Simulation summary

Crystal; Space group; Functional; Theoretical band-gap energy [eV]
CrRh2Pt8; C2/m; r2SCAN; 0.0
ZnGe(SO4)3; R3c; HSE06; 4.9
RhPd2Bi; P4/mmm; HSE06; 0.0
MgIn4Sn5; P4/mmm; r2SCAN; 0.0
C7H5AgN2; P21/c; HSE06; 4.0
Zr2PtGa3; Fmmm; r2SCAN; 0.0
Tl3Cu2MgF9; P4/mmm; HSE06; 1.8
Ti6Sn2ON; C2/m; r2SCAN; 0.0
K2Na3OsO6; C2/m; r2SCAN; 0.2
BaNiCl5; Immm; HSE06; 1.5
SrYbI2F2; P4mm; HSE06; 3.3
Sr3In2F12; P4/mbm; HSE06; 7.1
YbAg2Se2; P-3m1; r2SCAN; 0.0
K2BaPbF8; P2/m; r2SCAN; 2.7
Ba2AlNpS6; Fm-3m; r2SCAN; 0.0
CoIn2Te4; I-42m; HSE06; 1.5
VSbTe4; C2/m; HSE06; 0.0
Ag2Te3; R-3m; HSE06; 0.0
Cu2PdF8; C2/m; HSE06; 3.0
BaCo2Si2O7; C2/c; r2SCAN+U; 3.5
ScAs3S6; P21/m; HSE06; 1.3
YGa2Si; P4/mmm; r2SCAN; 0.0
tetragonal SrCrO3; -; HSE06; 0.2
ZrTa5Nb6; Immm; r2SCAN; 0.0
Ag4Te2SeS5; Amm2; HSE06; 0.0
Ag2CdSiSe3S; Cm; GW (G0W0 from r2SCAN); 1.7
CuCdCl4; C2/c; HSE06; 3.0
Mg3Rh2Si3; Pnma; HSE06; 0.0
LaAg3S3; R-3; HSE06; 2.2
Na3PoS2; Ibam; HSE06; 0.0
Tl2Zn2PuTe4; C2/m; HSE06; 0.0
C2H5AgN2O5; P21/c; HSE06; 4.1